formula  system  theory  remark  result
hexagonal SiC (4H, P6₃mc) with 3.0×10²¹ Ga atoms/cm³ occupying 6.25% of the C positions  ordered neutral h-site dopants, 4 Si neighbors, undoped-host lattice (r2SCAN), site sym. 3m, w/o SOC  r²SCAN  not checked against measurements; another form is close in energy, and other methods may prefer it; the valence band edge is ill-defined  calculated mean energy of the third-lowest minority-spin impurity band in the gap (above the valence band edge) 1.73 eV; calculated bottom of the third-lowest minority-spin impurity band in the gap (above the valence band edge) 0.72 eV; calculated top of the third-lowest minority-spin impurity band in the gap (above the valence band edge) 2.53 eV; filling of the third-lowest minority-spin impurity band in the gap 44 %; share on Ga of the third-lowest minority-spin impurity band in the gap 36 %; share on Ga's neighbors of the third-lowest minority-spin impurity band in the gap 31 %
hexagonal SiC (4H, P6₃mc) with 1.3×10²¹ In atoms/cm³ occupying 2.78% of the C positions  ordered neutral h-site dopants, 4 Si neighbors, undoped-host lattice (r2SCAN), site sym. 3m, w/o SOC  TASK on r2SCAN geometries  not checked against measurements; another form is close in energy, and other methods may prefer it  calculated mean energy of the third-lowest minority-spin impurity band in the gap (above the valence band edge) 2.21 eV; calculated bottom of the third-lowest minority-spin impurity band in the gap (above the valence band edge) 1.82 eV; calculated top of the third-lowest minority-spin impurity band in the gap (above the valence band edge) 2.51 eV; filling of the third-lowest minority-spin impurity band in the gap 33 %; share on In of the third-lowest minority-spin impurity band in the gap 31 %; share on In's neighbors of the third-lowest minority-spin impurity band in the gap 25 %
hexagonal SiC (4H, P6₃mc) with 1.3×10²¹ Al atoms/cm³ occupying 2.78% of the C positions  ordered neutral k-site dopants, 4 Si neighbors, undoped-host lattice (r2SCAN), site sym. 3m, w/o SOC  LAK on r2SCAN geometries  not checked against measurements; another form is close in energy, and other methods may prefer it  calculated mean energy of the third-lowest minority-spin impurity band in the gap (above the valence band edge) 1.82 eV; calculated bottom of the third-lowest minority-spin impurity band in the gap (above the valence band edge) 1.53 eV; calculated top of the third-lowest minority-spin impurity band in the gap (above the valence band edge) 2.05 eV; filling of the third-lowest minority-spin impurity band in the gap 19 %; share on Al of the third-lowest minority-spin impurity band in the gap 20 %; share on Al's neighbors of the third-lowest minority-spin impurity band in the gap 32 %